Formula	Symmetry	Case	Functional	Remark	Electron band mass [m0]	observed
TiSi<sub>5</sub>C<sub>6</sub>	P3m1	-	PBEsol	-	0.51	-
InGa<sub>3</sub>AlN<sub>5</sub>	R3m	-	AK13	-	0.22	-
Ba<sub>3</sub>As<sub>3</sub>P<sub>3</sub>N<sub>8</sub>O<sub>6</sub>	P1	-	LDA	-	0.55	-
KSnAlF6	P1	-	SG4	-	0.75	-
rock-salt SrO	Fm-3m	4 GPa	r2SCAN	-	0.50	SrO (Fm-3m) at ambient pressure: electron mass = 0.77 m_e (polaron, Hall mobility)
BiNbO<sub>4</sub>	Cmc2<sub>1</sub>	-	r2SCAN	doubtful	1.03	-
CaAlInO<sub>4</sub>	P2<sub>1</sub>/m	-	r2SCAN	-	0.37	-
MgHgTeSe	Cm	-	r2SCAN	-	0.12	-